First-principles data

AlCoMgGeO6 [R-3] by r²SCAN → modulus of rigidity 134 GPa, Young's modulus (Y) 337 GPa
La2CuMnO5 [P-6m2] by r²SCAN+U → volume 16 Å^3/atom
c-BAs by HSE → theoretical lowest direct bandgap 4.11 eV; vs observed: smallest direct gap 4.12 eV (298 K, ellipsometry)
Fe2Li3O5 [Cm] by r²SCAN+U → bulk modulus B_0 124 GPa